We ran rev-vdW-DF2 on a two-dimensional structure of WSeTe [P63mc, hexagonal] (thickness 1 layer) (remark: doubtful) and found that its effective mass of electrons is 0.39 m₀. We ran r²SCAN+D3(BJ) on Bi3SbTe6 [Pm, monoclinic] and found that its effective mass of electrons is 0.12 m₀. When InGaAl4N6 [Cm, monoclinic] is calculated with PBEsol, the effective mass of electrons is 0.26 m₀. When Li4Si2PN3 [Amm2] is calculated with PBEsol, the effective mass of electrons is 0.33 m₀.